TaN in P-62m, Cr migration by the interstitial mechanism by PBEsol on r²SCAN geometries (remark: not checked against measurements; may not be converged with the cell's size; a lower path may be missing) => highest saddle-point energy along the Cr diffusion path relative to bulk Cr 8.62 eV
B₂Hf in P6/mmm, No. 191, Znᵢ diffusion by r2SCAN (remark: not checked against measurements; may not be converged with the cell's size; a lower path may be missing) => highest saddle-point energy along the Zn diffusion path relative to bulk Zn 11.99 eV